Calculated properties

bare Mo(110) surface, C atom (bonded to 3 H and C; one of 3 alike) of intact adsorbed (2,4-dimethylpentadienyl)(ethylcyclopentadienyl)ruthenium, at a coverage of 0.89/nm² / r²SCAN on r²SCAN+rVV10 geometries (remark: partly dissociated, with a bond stretched by over 18%; the hole is probably overscreened in this small cell; a charge-transfer final state, so the main line may lie higher) / Bader electron gain ΔN of the adsorbate in response to core ionization (overestimates the transferred charge) 0.66